First-principles data

## N2H4 adsorbed on Mo(110) precovered with 5.3 I per nm², 1.12 nm² cell
RPBE//rev-vdW-DF2 results
remark: the same calculation in rev-vdW-DF2 missed its lab check on clean surfaces
adsorbate binding energy (negative = attractive): -0.25 eV
change in adsorbate binding energy from the clean surface (positive = weakened, negative = strengthened): 0.67 eV

## low-cristobalite SiO<sub>2</sub>(101) (single-silanol coverage: 4.9 nm⁻²), gain peak (mostly the symmetric C-H stretch of CH2 bonded to C and Zn) in the infrared difference spectrum (after less before, reacting groups only, field normal to the surface, 20 cm-1 line width) of the step O-SiMe3* + ZnEt2 → O-ZnEt* + SiMe3Et (earlier: SiMe3(NMe2) binds at O-H and loses NMe2 as HNMe2), computational cell 1.6 nm² in area
r2SCAN+rVV10 results
remark: not checked against measurements; the product may have lower forms
per-cell gain in infrared absorption intensity, given as that of one equally tall line: 6.9 km/mol

## an O vacancy near the interface of amorphous Al2O3 on amorphous SiO2, 6.1 Å into the amorphous SiO2 from interface 1, total charge 0, reaction: among the atoms of Si-Si + a free H atom, a step that forms Si-H
RPBE results
remark: one path at one site in one model; may include a change elsewhere in the stack; the start is hardly a minimum; not checked against measurements
energy of the initial state relative to the neutral site alone and an isolated H atom: 0.09 eV

## interstitially incorporated Mo in amorphous SrTiO<sub>3</sub>, defect charge +3, E<sub>F</sub> at mid-gap, mean over cells (lowest-energy site in each)
DD-PBE0 on r2SCAN geometries results
remark: not checked against measurements; a learned potential made the glass
E<sub>sol</sub> (ref. free Mo atom): -6.11 eV

## OH-functionalized Si(111) surface with one group bonded to each top-layer Si, band of the O-H stretch of OH bonded to Si (5 modes per cell) at the reacting site before the step O-H* + SiMe3(NMe2) → O-SiMe3* + HNMe2, computational cell 1.2 nm² in area
r2SCAN+rVV10 results
remark: not checked against measurements; an idealized termination
infrared intensity I<sub>⊥</sub> (per cell, field perpendicular to the surface plane): 79 km/mol

## zinc-blende cadmium(II) telluride in F-43m, cubic, vacancy–vacancy defect pair (VTe–VTe), energetically preferred configuration in each charge state
HSE06 results
remark: not checked against measurements
charge-state +2 relaxation volume, Fermi level pinned to the valence band edge: 27.1 Å³
relaxation volume ΔV<sub>rel</sub> of the +2 charge state, Fermi energy at the conduction band edge: 54.6 Å³
(dE_f/dε_∥)_min over orientations, (001) biaxial strain, tension positive, q = +2, E<sub>F</sub> = E<sub>VBM</sub>: -51 meV/%
(dE_f/dε_∥)_max over orientations, (001) biaxial strain, tension positive, q = +2, E<sub>F</sub> = E<sub>VBM</sub>: -45 meV/%
dE_f/dε for uniaxial stress ∥ [110] (ε > 0 in tension, q = +2, E<sub>F</sub> = E<sub>VBM</sub>, min. over orientations): -38 meV/%
strain coefficient of the formation energy (tension positive) for uniaxial loading along [110] with free lateral relaxation, most positive over orientations, charge +2, Fermi level at E<sub>V</sub>: -12 meV/%

## an O vacancy near the interface of amorphous HfO2 on monolayer MoS2, 6.1 Å into the amorphous HfO2 from interface 2, at a site bonded to 3 Hf
HSE06+D3(BJ) results
remark: one site in one model; one charge is only metastable; this method missed its lab check; includes rebonding
unrelaxed 0 → +1 transition level above the valence band of monolayer MoS<sub>2</sub>: 1.77 eV
structural relaxation energy after vertical charging, q = 0 to q = +1: 1.30 eV
1D configuration coordinate offset ΔQ, charge states +1/0: 9.4 amu^½ Å

## clean (101) face of TiO<sub>2</sub> in the anatase structure, N atom (bonded to 2 H and N; donating 2 H bonds to O) of intact adsorbed N2H4, θ = 0.86 nm⁻²
HSE06 ΔSCF on r2SCAN+rVV10 geometries results
N 1s core-level binding energy (CLBE, from the surface's pre-adsorption vacuum level, aligned to one measured peak): 405.19 eV